Computed values

According to r2SCAN+SOC, Te substituting for S in Ag2CuSbS4 (I-42m) (1 in 16) (remark: doubtful: it includes the strain energy of another functional's geometry) has a substitution energy of 0.58 eV. At the r2SCAN+rVV10 level, Hf substituting for W (site 1 of 2) in W2Ru3Ir3 (P-6m2) (1 in 6) (remark: doubtful: it includes the strain energy of another functional's geometry) shows a substitution energy of -0.92 eV. According to r²SCAN, In substituting for Mn (site 2 of 2) in MnSb2Te4 (P-1) (1 in 4) (remark: not the ground state; doubtful: it includes the strain energy of another functional's geometry) has a substitution energy of 0.50 eV. At the SOGGA level, Cd incorporated on the Ga sublattice (CdGa) (site 2 of 2) in Ga$_{4}$Al$_{3}$Sb$_{7}$ (R3) (substituted fraction x = 1/8) shows a substitution energy of 0.73 eV. According to SOGGA, As incorporated on the Sb sublattice (AsSb) in ordered Hf$_{2}$BiSb$_{0.5}$P$_{0.5}$ (P-3m1) (substituted fraction x = 1/4) (remark: doubtful: it includes the strain energy of another functional's geometry) has a substitution energy of -1.60 eV. According to PET-OMAD-S (machine-learned potential), Bi substituting for Sb in HgSbP (P3m1) (1 in 9) has a substitution energy of 0.05 eV. At the PBEsol level, Cr incorporated on the Au sublattice (CrAu) in Au$_{3}$Cu (Pm-3m) (substituted fraction x = 1/24) shows a substitution energy of 0.48 eV. According to PBEsol, a boron substitutional on zinc in Ga2 Se6 Zn3 (No. 146) (1 in 9) has a substitution energy of 2.76 eV. According to r2SCAN+D3(BJ)-ATM, Ti substituting for Ru (site 1 of 3) in Ru2Ge3 (P-4c2) (1 in 16) (remark: doubtful: it includes the strain energy of another functional's geometry) has a substitution energy of 1.36 eV. According to r²SCAN, O incorporated on the N sublattice (ON) (site 1 of 5) in ordered Hf$_{0.75}$Ti$_{0.25}$N (C2/m) (substituted fraction x = 1/24) has a substitution energy of -1.19 eV. At the PBEsol level, a substitutional Au impurity (AuFe) in fcc Fe (substituted fraction x = 1/27) (remark: doubtful) shows a substitution energy of 1.09 eV. According to BEEF-vdW, Re substituting for Mn in MnAu5Al (P4/mmm) (1 in 4) (remark: doubtful: it includes the strain energy of another functional's geometry) has a substitution energy of 3.17 eV.